First-principles data

Cu3LuO12V4 [Im-3] by r²SCAN → stiffness matrix element C44 101.9 GPa, largest local spin magnetic moment μ_spin 0.920 μB, Poisson's ratio from the Hill-averaged bulk and shear moduli 0.298, polycrystalline P-wave velocity 7.732 km/s, vt (polycrystal) 4.144 km/s, Debye temperature ΘD from the average sound velocity 647.7 K
Ni2TiW5 [P-4m2] by PET-OMat-S (machine-learned potential) → stiffness matrix element C44 69.53 GPa, Poisson's ratio from the Hill-averaged bulk and shear moduli 0.322, polycrystalline P-wave velocity 5.016 km/s, vt (polycrystal) 2.569 km/s, Debye temperature ΘD from the average sound velocity 348.5 K
Ba3NaMg4 [P4/mmm] by PET-MAD-S 1.6 (machine-learned potential) → stiffness matrix element C44 10.61 GPa, Poisson's ratio from the Hill-averaged bulk and shear moduli 0.279, polycrystalline P-wave velocity 3.057 km/s, vt (polycrystal) 1.692 km/s, Debye temperature ΘD from the average sound velocity 166.0 K
C2In13 [R-3m] by PET-OMat-S (machine-learned potential) → stiffness matrix element C44 16.59 GPa, Poisson's ratio from the Hill-averaged bulk and shear moduli 0.289, polycrystalline P-wave velocity 3.263 km/s, vt (polycrystal) 1.777 km/s, Debye temperature ΘD from the average sound velocity 190.2 K
CHf2 [P-3m1] by HSE → stiffness matrix element C44 6.72 GPa
AsCuSr [I41md] by PET-OMat-S (machine-learned potential) → stiffness matrix element C44 31.50 GPa, Poisson's ratio from the Hill-averaged bulk and shear moduli 0.237, polycrystalline P-wave velocity 4.291 km/s, vt (polycrystal) 2.518 km/s, Debye temperature ΘD from the average sound velocity 293.2 K
STe2Zn3 [P3m1] by PET-OMAD-S (machine-learned potential) → stiffness matrix element C44 21.08 GPa, Poisson's ratio from the Hill-averaged bulk and shear moduli 0.301, polycrystalline P-wave velocity 4.044 km/s, vt (polycrystal) 2.156 km/s, Debye temperature ΘD from the average sound velocity 245.3 K
SSe3Zn4 [P3m1] by PET-OMat-S (machine-learned potential) → stiffness matrix element C44 24.01 GPa, Poisson's ratio from the Hill-averaged bulk and shear moduli 0.291, polycrystalline P-wave velocity 4.428 km/s, vt (polycrystal) 2.403 km/s, Debye temperature ΘD from the average sound velocity 281.7 K
N3Nb2Ta [R32] by GGA-PBEsol → stiffness matrix element C44 240.9 GPa, Poisson's ratio from the Hill-averaged bulk and shear moduli 0.221, polycrystalline P-wave velocity 7.896 km/s, vt (polycrystal) 4.726 km/s, Debye temperature ΘD from the average sound velocity 707.7 K
AgAlNiTi [F-43m] by PET-OMat-S (machine-learned potential) → stiffness matrix element C44 67.90 GPa, Poisson's ratio from the Hill-averaged bulk and shear moduli 0.389
Ga3PdSr2 [P-6m2] by PET-MAD-S 1.6 (machine-learned potential) → stiffness matrix element C44 25.80 GPa, Poisson's ratio from the Hill-averaged bulk and shear moduli 0.265, polycrystalline P-wave velocity 4.091 km/s, vt (polycrystal) 2.313 km/s, Debye temperature ΘD from the average sound velocity 261.6 K
Al2BaHfO6 [P4/mmm] by MACE-MPA-0 (machine-learned potential) → stiffness matrix element C44 94.06 GPa, Poisson's ratio from the Hill-averaged bulk and shear moduli 0.286, polycrystalline P-wave velocity 6.481 km/s, vt (polycrystal) 3.549 km/s, Debye temperature ΘD from the average sound velocity 532.2 K
Mg2O6WYb [R3] by SevenNet-0 (machine-learned potential) → stiffness matrix element C44 58.32 GPa, Poisson's ratio from the Hill-averaged bulk and shear moduli 0.304, polycrystalline P-wave velocity 5.471 km/s, vt (polycrystal) 2.901 km/s, Debye temperature ΘD from the average sound velocity 426.7 K
AuGaHg2Te4 [I-4] by MACE-MPA-0 (machine-learned potential) → stiffness matrix element C44 19.10 GPa, Poisson's ratio from the Hill-averaged bulk and shear moduli 0.345, polycrystalline P-wave velocity 2.777 km/s, vt (polycrystal) 1.352 km/s, Debye temperature ΘD from the average sound velocity 139.2 K
B2Fe3Ho [P6/mmm] by MACE-MPA-0 (machine-learned potential) → stiffness matrix element C44 145.4 GPa, Poisson's ratio from the Hill-averaged bulk and shear moduli 0.258, polycrystalline P-wave velocity 6.167 km/s, vt (polycrystal) 3.520 km/s, Debye temperature ΘD from the average sound velocity 522.6 K
P2Pt5Y2 [P4/mmm] by PET-OMat-S (machine-learned potential) → stiffness matrix element C44 51.62 GPa, Poisson's ratio from the Hill-averaged bulk and shear moduli 0.385, polycrystalline P-wave velocity 3.979 km/s, vt (polycrystal) 1.721 km/s, Debye temperature ΘD from the average sound velocity 224.5 K
C6Ge3NbTa2 [P3m1] by MACE-MPA-0 (machine-learned potential) → stiffness matrix element C44 39.41 GPa, Poisson's ratio from the Hill-averaged bulk and shear moduli 0.358, polycrystalline P-wave velocity 5.814 km/s, vt (polycrystal) 2.735 km/s, Debye temperature ΘD from the average sound velocity 389.3 K
ZrPd5Zn [P4/mmm] by GGA-PBEsol → stiffness matrix element C44 80.64 GPa, Poisson's ratio from the Hill-averaged bulk and shear moduli 0.330, polycrystalline P-wave velocity 4.861 km/s, vt (polycrystal) 2.449 km/s, Debye temperature ΘD from the average sound velocity 325.7 K
GaNiSc [P-62m] by PET-OMat-S (machine-learned potential) → stiffness matrix element C44 71.89 GPa, Poisson's ratio from the Hill-averaged bulk and shear moduli 0.296, polycrystalline P-wave velocity 5.353 km/s, vt (polycrystal) 2.882 km/s, Debye temperature ΘD from the average sound velocity 383.1 K
NbAuGa [P-6m2], on the lattice of ZrAuGa by PET-MAD-S 1.6 (machine-learned potential) → stiffness matrix element C44 66.09 GPa, Poisson's ratio from the Hill-averaged bulk and shear moduli 0.309, polycrystalline P-wave velocity 3.964 km/s, vt (polycrystal) 2.083 km/s, Debye temperature ΘD from the average sound velocity 261.8 K
Cd3Zr [Pm-3m] by GGA-PBEsol → stiffness matrix element C44 58.35 GPa, Poisson's ratio from the Hill-averaged bulk and shear moduli 0.323, polycrystalline P-wave velocity 4.000 km/s, vt (polycrystal) 2.044 km/s, Debye temperature ΘD from the average sound velocity 249.0 K
Au5La [P6/mmm], fixed PuAu5 cell by PET-OMat-S (machine-learned potential) → stiffness matrix element C44 12.84 GPa, Poisson's ratio from the Hill-averaged bulk and shear moduli 0.408, polycrystalline P-wave velocity 3.182 km/s, vt (polycrystal) 1.255 km/s, Debye temperature ΘD from the average sound velocity 153.2 K
BiNb4Sb3Sn4 [I4mm] by PET-OMat-S (machine-learned potential) → stiffness matrix element C44 67.00 GPa, Poisson's ratio from the Hill-averaged bulk and shear moduli 0.247, polycrystalline P-wave velocity 4.588 km/s, vt (polycrystal) 2.658 km/s, Debye temperature ΘD from the average sound velocity 310.7 K
AsPt5Sc [P4/mmm] by PET-OMat-S (machine-learned potential) → stiffness matrix element C44 64.40 GPa, Poisson's ratio from the Hill-averaged bulk and shear moduli 0.337, polycrystalline P-wave velocity 4.175 km/s, vt (polycrystal) 2.068 km/s, Debye temperature ΘD from the average sound velocity 271.1 K